Simulation summary

Compound  Case  Functional  Remark  Result
a free-standing (-111) film of 8 cation layers cut from monoclinic (P21/c) HfO2  with 4 × (O replaced by 2 F) on each face per 44 Å² cell  r2SCAN+rVV10  not checked against measurements  ionisation energy minus that of the adsorbate-free film (taken from the bulk valence band edge, mean of both sides) 2.39 eV
amorphous In-Zn mixed oxide with a molar In-to-Zn ratio of 1:1  O atom (bonded to 4 Zn; 3.19 Å from the defect) at an O vacancy holding one H (charge +1; as H on metal; the missing O was bonded to 1 In and 2 Zn; nearest metals Zn at 1.7 Å, Zn at 1.9 Å, In at 2.2 Å, Zn at 3.3 Å and Zn at 3.5 Å)  r²SCAN  not checked against measurements; a learned potential made the glass; without the cell's charged background, about 0.2 eV higher per unit of positive charge; with the core hole its sign may differ  initial-state ΔBE(O 1s) vs. the O mean in the defect-free film 0.21 eV; initial-state contribution to the O 1s binding energy shift, referenced to the same atom with no defect present 0.15 eV